DFT results

Calculations on ThCu2Sn2 intermetallic in P4/nmm with DFT (r2SCAN) yield a theoretical density of 9.54 g/cm³, an energy relative to the most stable decomposition products of 12 meV/atom, an E_coh per atom of 4.42 eV per atom and a total density of states (TDOS) at E_F of 0.22 per eV per atom. Calculations on a (1 3 0) slab of magnesium orthostannate in Cmc2_1 with DFT (r2SCAN) yield a surface formation energy of 1.2 J/m2.